| compound | space group | case | functional | remark | result | measured |
|---|---|---|---|---|---|---|
| moly disilicide | - | (1 1 -1) facet, C11b structure, unreconstructed, vicinal to (110), lowest-energy edge termination in PBEsol at midway chemical potentials, whose least coordinated atom is Si with 5 neighbours, with 1 more Si atom per period than the crystal and its terraces would have | PBEsol | not checked against measurements | E_surf (chemical potentials midway between the pure elements' limits) 2.40 J m-2 | - |
| cobalt disilicide (112) | - | fluorite-type, no reconstruction, stepped surface with (111) terraces ending in a full Si-Co-Si layer, edge termination ranked third in stability by PBEsol at the midpoint of the chemical potential range, minimum coordination number 4 (on Co), Si-deficient by 1 atom per period with respect to the crystal and its terraces | LDA on rescaled PBEsol geometries | not checked against measurements | E_surf (chemical potentials midway between the pure elements' limits) 2.48 J m-2 | - |
| freestanding (110)-oriented tetragonal Hf0.5Zr0.5O2 (P42/nmc) thin film with a thickness of 6 cation layers | - | Miller indices referred to a 3.6 × 3.6 × 5.2 Å cell, alternating Hf and Zr planes, 2 HF adsorbed per 26 Å² cell on each surface | r²SCAN+rVV10 | not checked against measurements; it may have no barrier to the lower form; only metastable | E_surf (mean of both faces, relative to the crystal and free HF at 0 K) -1.02 J m-2; ΔE vs. bulk m-phase (P21/c) and free HF at 0 K -184.5 meV per cation; average adsorption energy E_ads per HF molecule, referenced to the clean slab (negative if favourable) -2.633 eV; relative energy (vs. this slab's lowest-energy structure found) 11 meV per cation | - |
| (110)-cut slab of alpha-PbO2-type SnO2 (Pbcn) with 6 cationic layers and vacuum on both sides | - | indices defined for lattice constants 4.7, 5.7, 5.2 Å, nothing adsorbed | PBEsol on r²SCAN+rVV10 geometries | not checked against measurements | E_surf (mean of both faces) 1.35 J m-2; energy with the rutile-structured bulk (P42/mnm) taken as zero 315.0 meV per cation; E_bulk(parent crystal) − E_bulk(rutile, P42/mnm) 42.4 meV per cation; magnitude of the vacuum-level step across the film 0.00 eV | - |
| titanium disilicide (111) | Fddd | outer planes as cut: Ti/Si/Si/Si at depths of 0.0/0.3/1.3/1.5 Å, axes: 4.8 × 8.3 × 8.5 Å | rev-vdW-DF2 | not checked against measurements | E_surf 2.37 J m-2 | - |
| Ni2Al3 | P-3m1 | (10-10) surface, outer planes as cut: AlNi/AlNi/Al/AlNi at depths of 0.0/1.2/2.3/3.5 Å, axes: 4.0 × 4.0 × 4.9 Å | r²SCAN+rVV10//rev-vdW-DF2 | not checked against measurements | E_surf (at mid-range chemical potentials) 2.49 J m-2 | - |
| Ru | P63/mmc | (30-32) surface, unreconstructed, terrace ending in a close pair of planes, vicinal to (10-11), lowest-energy edge termination in PBEsol, whose least coordinated atom is Ru with 8 neighbours | LDA on rescaled PBEsol geometries | not checked against measurements | E_surf 3.62 J m-2 | - |
| free-standing (100) film of 7 cation layers cut from body-centred tetragonal (P42/mnm) AlN | - | indices defined for lattice constants 5.3, 5.3, 3.1 Å, nothing adsorbed | PBEsol on r²SCAN+rVV10 geometries | not checked against measurements | E_surf (mean of both faces) 1.70 J m-2; excess energy over wurtzite bulk (P63mc) 324.0 meV per cation; energy of the crystal that it was cut from relative to the bulk wurtzite (P63mc) phase 76.8 meV per cation; magnitude of the vacuum-level step across the film 0.00 eV | - |
| a free-standing (11-20) film of 10 cation layers cut from wurtzite (P63mc) ZnO | - | with 1 HF taken up on each face per 29 Å² cell | PBEsol on r²SCAN+rVV10 geometries | not checked against measurements | E_surf (mean of both faces, relative to the crystal and free HF at 0 K) 0.35 J m-2; 0 K formation energy E_form relative to wurtzite bulk (P63mc) and HF(g) 64.3 meV per cation; average adsorption energy E_ads per HF molecule, referenced to the clean slab (negative if favourable) -1.258 eV | - |
| isolated slab with 4 metal-atom layers built from bulk ferroelectric Pca21 ZrO2 in the (001) orientation | - | polar along c, 1×2 lateral cell, O²⁻ excess on the positive face and equal deficit on the negative face, each 1 per 53 Å² | one-shot HSE06 on r²SCAN+rVV10 orbitals and geometries | not checked against measurements; it may have no barrier to the lower form; only metastable | E_surf (mean of both faces) 1.76 J m-2; ΔE_tot w.r.t. the bulk P21/c phase 794.9 meV per cation | - |
| freestanding (101)-oriented tetragonal HfO2 (P42/nmc) thin film with a thickness of 5 cation layers | - | HF adsorbed on both surfaces at 1 per 45 Å² each, indexed to lattice parameters 3.6, 3.6 and 5.2 Å | r²SCAN+rVV10 | not checked against measurements | E_surf (mean of both faces, relative to the crystal and free HF at 0 K) 0.67 J m-2; ΔE vs. bulk m-phase (P21/c) and free HF at 0 K 314.2 meV per cation; ΔE_bulk of the parent phase relative to the m-phase (P21/c) 127.8 meV per cation; average adsorption energy E_ads per HF molecule, referenced to the clean slab (negative if favourable) -2.480 eV | - |
| Cu | Fm-3m | (111) surface, unreconstructed | PBEsol | not checked against measurements | E_surf 1.61 J m-2 | Cu (fcc, Fm-3m): mean surface energy 1.7 J/m² |